First-principles data

Within PET-OMAD-S (machine-learned potential), TaWSiC3 in Cm is found to have a bulk modulus of 225 GPa.

Within r²SCAN+SOC, an In dopant on an Au site (In_Au) (14-fold site) in rhombohedral Ca3Au4Sn in R-3m (substitution level 1/16) (remark: doubtful: it includes the strain energy of another functional's geometry) is found to have a substitution energy of 0.60 eV.

Within DFT-r2SCAN, Ta substituting for Zr in Zr2V3Cr in R-3m (1 in 8) is found to have a substitution energy of -0.36 eV.

Within optB88-vdW, tetragonal Ta3W4Cr in P4/mmm is found to have a density of states within about 0.4 eV of the Fermi level of 0.564 states/eV per atom.

Within DFT-HSE06, a (10-10)-oriented surface of hexagonal Zr3IrGa5 in P-62m (film 5.7 angstroms in thickness) is found to have a theoretical band gap of 0.00 eV.

A Ta dopant on a Ge site (Ta_Ge) in β-germanium(IV) nitride in P6_3/m (substitution level 1/12) was studied in vdW-DF2 (remark: doubtful: it includes the strain energy of another functional's geometry), where its substitution energy equals -1.55 eV.

A (10-10)-oriented surface of rhombohedral IrRh2CoAl4 in R-3m (film 4.8 angstroms in thickness) was studied in DFT-HSE06 (remark: doubtful: it includes the strain energy of another functional's geometry), where its surface energy equals 2.20 J/m².

The (001) surface of Mg4In3Ga2 in C2/m (8.9 Å film) was studied in DFT-HSE06, where its work function equals 4.28 eV.